PBEsol, for the best-conducting or the mean polarisation run on Ca-La-Ir compound Ca₄LaIr (space group No. 87), wavelength: 633, thickness: 10 (remark: above a zero of ε1 at 0.68 eV that is too damped to count) finished: lowest plasmon energy for the electric field along the most conductive direction or averaged over directions = 10.09 eV
r2SCAN+rVV10 run on Pd2S3 (space group Pmmn) finished: E_f = -0.31 eV atom⁻¹